DFT results

- CH3CNCH3 adsorbed on the Al/Ir-terminated IrAl(110) surface: rev-vdW-DF2 shortest bond from adsorbate C to surface Ir 1.99 Å, shortest bond from adsorbate C to surface Al 2.52 Å, shortest bond from adsorbate N to surface Al 2.09 Å, shortest bond from adsorbate N to surface Ir 2.25 Å, C-C bond length within the adsorbate 1.50 Å, longest C-N bond length within the adsorbate 1.47 Å
- reaction Ta(N(CH3)2)3N* + H* → Ta(N(CH3)2)2N* + HN(CH3)2* on N-terminated ε-TaN(10-11): harmonic transition-state theory on optB88-vdW//rev-vdW-DF2 (remark: the same calculation in rev-vdW-DF2 missed its lab check on barriers; a lower path, on which other bonds change too, may exist) log10 of the forward rate constant in s⁻¹ (200 °C, per site at unit coverages) -10.7, log10 of the forward rate constant in s⁻¹ (300 °C, per site at unit coverages) -6.5, log10 of the forward rate constant in s⁻¹ (400 °C, per site at unit coverages) -3.5, log10 of the backward rate constant in s⁻¹ (300 °C, per site at unit coverages) -6.2
- one Ni atom on free-standing pristine monolayer 1T-PtS2, where it lands: r²SCAN+rVV10 Bader charge of Ni 0.48 e, Hirshfeld moment of Ni 0.00 μB, net spin moment 0 μB, shortest Ni-S distance 2.17 Å, shortest Ni-Pt distance 2.53 Å
- 4H-SiC in P63mc, interstitial N next to interstitial O, 4H polytype, charge +2, spin 1/2, about Cs symmetry, nucleus: Si with 1 N at 1.68 Å, 1 O at 1.74 Å and 2 C at 1.77 Å, 1.68 Å from the atom with the most spin: hybrid DFT (HSE06) (remark: the isotropic part lacks core polarization) isotropic ²⁹Si hyperfine coupling a 20.2 MHz, axial ²⁹Si hyperfine coupling b (A∥ = a + 2b) -0.49 MHz